First-principles data

When In2Ga3AlSb6 (No. 156) is calculated with PBE0 (remark: doubtful: the step to a band edge, which was taken from another method's bands, may not hold here), the calculated E_g (direct) is 0.901 eV.